Formula	Space group	Functional	Remark	Result
AgCrGeSe3	Cmcm	hybrid DFT (HSE06)	-	calculated Eg^dir 1.57 eV
Tl3Tm2ScS6	C2/m	hybrid DFT (HSE06)	4f levels left out	calculated Eg^dir 2.36 eV; calculated Eg (with SOC) 1.57 eV; calculated minimum direct band gap with spin-orbit coupling 2.16 eV
K3Dy2BiTe6	C2/m	hybrid DFT (HSE06)	4f levels left out	calculated Eg^dir 2.95 eV
K2CdCl4	Pbam	r2SCAN+rVV10	-	calculated Eg^dir 4.37 eV